We ran ωB97X-D3(BJ) on the reactant complex of the gas-phase insertion NbH3Cp2 + SiF2 → NbH2(SiHF2)Cp2 (singlet) and found that its ΔS with respect to the free reactants at 298 K and 1 bar is -158.7 J/(mol K) and its Hirshfeld fragment charge (first reactant) is 0.26 e.

When the post-reactive complex for BCl2CH3 + Al(CH3)3 → BCl(CH3)2 + Al(CH3)2Cl (ligand exchange, gas phase) (singlet) is calculated with ωB97X-D3(BJ), the ΔS with respect to the free reactants at 298 K and 1 bar is -185.1 J/(mol K), the length of the additional Cl-Al bond between the two reactants is 2.29 Å, the Mayer bond order for the additional inter-reactant Cl-Al bond is 0.64 and the Hirshfeld fragment charge (first reactant) is 0.00 e.

We ran ωB97X-D3(BJ) on the reactant complex of the gas-phase oxidative addition Rh(Me-amd)(CO)2 + Cl2 → Rh(Me-amd)Cl2(CO)2 (singlet; Me-amd: N,N'-dimethylacetamidinate) and found that its ΔS with respect to the free reactants at 298 K and 1 bar is -141.2 J/(mol K) and its Hirshfeld fragment charge (first reactant) is 0.08 e.

When the reactant complex for gas-phase oxidative addition of Cl2 to PtCl2(CO) to give PtCl4(CO) (singlet) is calculated with ωB97X-D3(BJ), the ΔS with respect to the free reactants at 298 K and 1 bar is -143.7 J/(mol K) and the Hirshfeld fragment charge (first reactant) is -0.22 e.